When NaBGeO4 (space group I-4, tetragonal) is calculated with MACE-MPA-0+D3(BJ) (machine-learned potential), the Voigt–Reuss–Hill shear modulus is 45.84 GPa, the E_VRH is 117.4 GPa, the second-order elastic constant C11 is 168.3 GPa, the second-order elastic constant C12 is 47.27 GPa, the second-order elastic constant C13 is 61.58 GPa and the second-order elastic constant C33 is 129.3 GPa.
When LiRuSb2O6 (space group R3) is calculated with DFT (PBEsol), the Voigt–Reuss–Hill shear modulus is 37.08 GPa, the E_VRH is 95.09 GPa, the second-order elastic constant C11 is 194.3 GPa, the second-order elastic constant C12 is 90.25 GPa, the second-order elastic constant C13 is 62.80 GPa and the second-order elastic constant C33 is 50.78 GPa.
We ran DFT (PBEsol) on lithium lanthanum bismuth telluride (Li2LaBiTe4) (space group P2/m, monoclinic) and found that its Voigt–Reuss–Hill shear modulus is 17.93 GPa, its E_VRH is 45.61 GPa, its Poisson's ratio (Hill) is 0.272, its v_L (polycrystal) is 3.048 km s⁻¹ and its transverse acoustic velocity v_T in polycrystalline form is 1.706 km s⁻¹.
When barium lead platinum oxide (BaPbPtO3) (space group C2/m, monoclinic) is calculated with MACE-MPA-0 (machine-learned potential), the Voigt–Reuss–Hill shear modulus is 30.12 GPa, the E_VRH is 78.93 GPa, the maximum zone-centre phonon frequency ω_max of the modelled cell is 489.3 cm-1, the Poisson's ratio (Hill) is 0.310, the v_L (polycrystal) is 3.443 km s⁻¹ and the transverse acoustic velocity v_T in polycrystalline form is 1.805 km s⁻¹.
We ran DFT (PBEsol) on Ba2Bi2O2Te3 (space group C2/m, monoclinic) and found that its Voigt–Reuss–Hill shear modulus is 20.17 GPa, its E_VRH is 50.89 GPa, its Poisson's ratio (Hill) is 0.261, its v_L (polycrystal) is 2.994 km s⁻¹, its transverse acoustic velocity v_T in polycrystalline form is 1.702 km s⁻¹ and its Debye characteristic temperature from elastic data is 182.6 K.
When NaLiSnO3 (space group C2) is calculated with DFT (PBEsol), the Voigt–Reuss–Hill shear modulus is 26.39 GPa, the E_VRH is 69.50 GPa, the maximum zone-centre phonon frequency ω_max of the modelled cell is 677.5 cm-1, the Poisson's ratio (Hill) is 0.317, the v_L (polycrystal) is 4.936 km s⁻¹ and the transverse acoustic velocity v_T in polycrystalline form is 2.556 km s⁻¹.
When RbAuSe2O8 (space group P-1, triclinic) is calculated with SevenNet-0 (machine-learned potential), the Voigt–Reuss–Hill shear modulus is 4.77 GPa, the E_VRH is 12.37 GPa, the maximum zone-centre phonon frequency ω_max of the modelled cell is 890.9 cm-1, the Poisson's ratio (Hill) is 0.296, the v_L (polycrystal) is 1.940 km s⁻¹ and the transverse acoustic velocity v_T in polycrystalline form is 1.044 km s⁻¹.
When the Cr-Fe-Pd-Au compound CrFePd8Au2 (space group Fmmm, orthorhombic) is calculated with PET-OMat-S (machine-learned potential) (remark: not the ground state), the Voigt–Reuss–Hill shear modulus is 47.48 GPa, the E_VRH is 127.4 GPa, the maximum zone-centre phonon frequency ω_max of the modelled cell is 206.5 cm-1, the FePd4Au–CrPd4Au mixing energy (Pmmm endmembers as reference) is 2.576 meV/atom, the Poisson's ratio (Hill) is 0.342 and the v_L (polycrystal) is 4.021 km s⁻¹.
When TaNbV2N4 (space group Pmm2) is calculated with MACE-MPA-0 (machine-learned potential), the Voigt–Reuss–Hill shear modulus is 123.7 GPa, the E_VRH is 328.8 GPa, the Poisson's ratio (Hill) is 0.329, the v_L (polycrystal) is 7.355 km s⁻¹, the transverse acoustic velocity v_T in polycrystalline form is 3.710 km s⁻¹ and the Debye characteristic temperature from elastic data is 575.3 K.
When PtSiS (space group Pca21, orthorhombic) is calculated with PET-MAD-S 1.6 (machine-learned potential), the Voigt–Reuss–Hill shear modulus is 87.46 GPa, the E_VRH is 216.6 GPa, the Poisson's ratio (Hill) is 0.238, the v_L (polycrystal) is 5.435 km s⁻¹, the transverse acoustic velocity v_T in polycrystalline form is 3.187 km s⁻¹ and the Debye characteristic temperature from elastic data is 414.0 K.
We ran MACE-MPA-0 (machine-learned potential) on ordered GeS0.25Se0.25Te0.5 (space group R3m, rhombohedral) and found that its Voigt–Reuss–Hill shear modulus is 8.77 GPa, its E_VRH is 23.84 GPa, its second-order elastic constant C11 is 77.23 GPa, its second-order elastic constant C12 is 25.69 GPa, its second-order elastic constant C13 is 22.51 GPa and its second-order elastic constant C33 is 21.21 GPa.
When tin lead germanide (SnPbGe10) (space group Cm, monoclinic) is calculated with MACE-MPA-0 (machine-learned potential), the Voigt–Reuss–Hill shear modulus is 27.89 GPa, the E_VRH is 72.39 GPa, the maximum zone-centre phonon frequency ω_max of the modelled cell is 252.5 cm-1, the SnGe5–PbGe5 mixing energy (P3m1 endmembers as reference) is 0.907 meV/atom, the Poisson's ratio (Hill) is 0.298 and the v_L (polycrystal) is 4.130 km s⁻¹.
When antiperovskite La3InO (space group Pm-3m) is calculated with SevenNet-l3i5 (machine-learned potential), the Voigt–Reuss–Hill shear modulus is 17.67 GPa, the E_VRH is 48.53 GPa, the second-order elastic constant C11 is 89.07 GPa, the second-order elastic constant C12 is 50.97 GPa, the second-order elastic constant C44 is 16.81 GPa and the Poisson's ratio (Hill) is 0.373.
When ordered HgS0.25Se0.75 (space group Cm, monoclinic) is calculated with Stillinger-Weber (force field), the Voigt–Reuss–Hill shear modulus is 20.01 GPa, the E_VRH is 53.56 GPa, the Poisson's ratio (Hill) is 0.339, the v_L (polycrystal) is 3.176 km s⁻¹, the transverse acoustic velocity v_T in polycrystalline form is 1.568 km s⁻¹ and the Debye characteristic temperature from elastic data is 174.0 K.
When HfNbGe2 (space group Imm2) is calculated with PET-OMat-S (machine-learned potential), the Voigt–Reuss–Hill shear modulus is 36.10 GPa, the E_VRH is 98.49 GPa, the Poisson's ratio (Hill) is 0.364, the v_L (polycrystal) is 4.374 km s⁻¹, the transverse acoustic velocity v_T in polycrystalline form is 2.021 km s⁻¹ and the Debye characteristic temperature from elastic data is 251.5 K.
When Cu2HgPbS2Te2 (space group Fmm2, orthorhombic) is calculated with PET-MAD-S 1.6 (machine-learned potential), the Voigt–Reuss–Hill shear modulus is 10.78 GPa, the E_VRH is 30.29 GPa, the Poisson's ratio (Hill) is 0.405, the v_L (polycrystal) is 3.175 km s⁻¹, the transverse acoustic velocity v_T in polycrystalline form is 1.270 km s⁻¹ and the Debye characteristic temperature from elastic data is 143.6 K.